DFT results

When zinc blende CdTe is calculated with PET-OMAD-S (machine-learned potential), the G_Hill is 13.47 GPa, the Young's modulus E in the Hill approximation is 36.41 GPa, the elastic modulus C11 is 51.40 GPa, the elastic modulus C12 is 35.46 GPa, the elastic modulus C44 is 19.15 GPa and the ν (Hill average) is 0.351. Measurements on it find a shear modulus of 14.2 GPa, a Young's modulus of 37 GPa (zincblende), a C11 of 53.5 GPa (cubic), a C12 of 37.4 GPa (293 K), a C44 of 20.4 GPa (cubic) and a Poisson's ratio of 0.41 (zincblende).
When Ba2PbSnO6 [P4/mmm] is calculated with SevenNet-l3i5 (machine-learned potential), the G_Hill is 72.81 GPa, the Young's modulus E in the Hill approximation is 181.6 GPa, the elastic modulus C11 is 217.1 GPa, the elastic modulus C12 is 80.56 GPa, the elastic modulus C13 is 64.33 GPa and the elastic modulus C33 is 225.6 GPa.
We ran PET-OMat-S (machine-learned potential) on ZnIn2S4 [Fd-3m] (on the lattice of NiIn2S4) and found that its G_Hill is 30.42 GPa, its Young's modulus E in the Hill approximation is 81.52 GPa, its elastic modulus C11 is 108.0 GPa, its elastic modulus C12 is 73.17 GPa, its elastic modulus C44 is 44.24 GPa and its ν (Hill average) is 0.340.
When MgZn4O5 [P6_3mc] is calculated with MACE-MPA-0 (machine-learned potential), the G_Hill is 41.46 GPa, the Young's modulus E in the Hill approximation is 112.4 GPa, the E − E(P3m1 order, 20% unlike pairs) is 0.436 meV per atom, the ν (Hill average) is 0.355, the polycrystalline longitudinal sound velocity is 6.125 km/s and the shear sound speed (polycrystalline) is 2.905 km/s.
We ran PET-MAD-S 1.6+D3(BJ) (machine-learned potential) on Ca2NF [P-3m1] and found that its G_Hill is 33.76 GPa, its Young's modulus E in the Hill approximation is 87.87 GPa, its elastic modulus C11 is 149.9 GPa, its elastic modulus C12 is 49.06 GPa, its elastic modulus C13 is 19.96 GPa and its elastic modulus C33 is 186.0 GPa.
We ran DFT-PBEsol on HgF2 [Fm-3m] and found that its G_Hill is 13.84 GPa, its Young's modulus E in the Hill approximation is 39.72 GPa, its elastic modulus C11 is 151.6 GPa, its elastic modulus C12 is 76.59 GPa and its elastic modulus C44 is 6.02 GPa.
When PdFe2CoNi8 [P4/mmm] is calculated with MACE-MPA-0 (machine-learned potential), the G_Hill is 97.45 GPa, the Young's modulus E in the Hill approximation is 252.2 GPa, the elastic modulus C11 is 285.2 GPa, the elastic modulus C12 is 162.9 GPa, the elastic modulus C13 is 160.2 GPa and the elastic modulus C33 is 299.8 GPa.
We ran MACE-MPA-0 (machine-learned potential) on NbRuCoAg [Pmmm] (remark: doubtful: it relaxed to a cell whose proportions differ from the given one's by over 8%) and found that its G_Hill is 72.59 GPa, its Young's modulus E in the Hill approximation is 193.8 GPa, its ν (Hill average) is 0.335, its polycrystalline longitudinal sound velocity is 5.381 km/s, its shear sound speed (polycrystalline) is 2.679 km/s and its Debye temperature from elastic constants is 364.4 K.
When VNbCSi [R3m] is calculated with PET-MAD-S 1.6 (machine-learned potential), the G_Hill is 92.30 GPa, the Young's modulus E in the Hill approximation is 238.9 GPa, the elastic modulus C11 is 292.9 GPa, the elastic modulus C12 is 114.2 GPa, the elastic modulus C13 is 153.2 GPa and the elastic modulus C33 is 326.7 GPa.
We ran GFN1-xTB (tight binding) on PbGeSi14 [P-42m] and found that its G_Hill is 39.16 GPa, its Young's modulus E in the Hill approximation is 100.4 GPa, its elastic modulus C11 is 114.8 GPa, its elastic modulus C12 is 56.95 GPa, its elastic modulus C13 is 57.45 GPa and its elastic modulus C33 is 116.1 GPa.
We ran PET-OMat-S (machine-learned potential) on SrScGa8 [C2/m] and found that its G_Hill is 20.46 GPa, its Young's modulus E in the Hill approximation is 54.61 GPa, its ν (Hill average) is 0.334, its polycrystalline longitudinal sound velocity is 3.821 km/s, its shear sound speed (polycrystalline) is 1.907 km/s and its Debye temperature from elastic constants is 233.2 K.
When EuPdCdHg [F-43m] is calculated with MACE-MPA-0 (machine-learned potential), the G_Hill is 1.26 GPa, the Young's modulus E in the Hill approximation is 3.73 GPa, the elastic modulus C11 is 51.66 GPa, the elastic modulus C12 is 43.08 GPa, the elastic modulus C44 is 0.36 GPa and the ν (Hill average) is 0.486.
When In3Al3PAs5 [Cm] is calculated with PET-MAD-S 1.6 (machine-learned potential), the G_Hill is 32.94 GPa and the Young's modulus E in the Hill approximation is 84.26 GPa.
We ran MACE-MPA-0 (machine-learned potential) on LaGeNO2 [Pmma] and found that its G_Hill is 105.9 GPa, its Young's modulus E in the Hill approximation is 261.6 GPa, its ν (Hill average) is 0.235, its polycrystalline longitudinal sound velocity is 6.541 km/s, its shear sound speed (polycrystalline) is 3.849 km/s and its Debye temperature from elastic constants is 555.3 K.
When Ge7Sn5 [R3] is calculated with GFN1-xTB (tight binding), the G_Hill is 23.28 GPa, the Young's modulus E in the Hill approximation is 62.59 GPa, the elastic modulus C11 is 93.86 GPa, the elastic modulus C12 is 54.45 GPa, the elastic modulus C13 is 43.85 GPa and the elastic modulus C33 is 134.4 GPa.
We ran DFT-PBE on InGa3Sb4 [P3m1] (remark: doubtful) and found that its G_Hill is 22.84 GPa, its Young's modulus E in the Hill approximation is 57.94 GPa, its elastic modulus C11 is 72.07 GPa, its elastic modulus C12 is 33.13 GPa, its elastic modulus C13 is 17.44 GPa and its elastic modulus C33 is 95.58 GPa.